Computed values

ωB97X-V predicts that the WOF₃I···AlFI₂ product complex formed by gas-phase ligand exchange between WOF₄ and AlI₃ (spin singlet) has a bond length d_F–Al of the additional bond between the two reacting species of 1.83 Å, a Mayer bond index of the additional F–Al bond joining the two reactants of 0.60 and a Hirshfeld partial charge summed over the first reactant's atoms of -0.11 e. ωB97X-D3(BJ) predicts that the reactant adduct in the vapor-phase ligand-exchange step PtH₃F₃ + AlH₃ → PtH₄F₂ + AlH₂F (triplet state) has a bond length d_F–Al of the additional bond between the two reacting species of 1.75 Å, a Hirshfeld partial charge summed over the first reactant's atoms of -0.39 e and an integrated spin density on the atoms of reactant 1 of 0.06.